1. tetragonal PbWO4: GLLB-SC theoretical excess of the least direct gap over the band gap in GLLB-SC 0.11 eV
2. rhombohedral Na1 Sb1 Te2 (space group #166): GLLB-SC theoretical excess of the least direct gap over the band gap in GLLB-SC 0.26 eV
3. Cs3CaSn2Br9 (space group Ima2): GLLB-SC theoretical excess of the least direct gap over the band gap in GLLB-SC 0.00 eV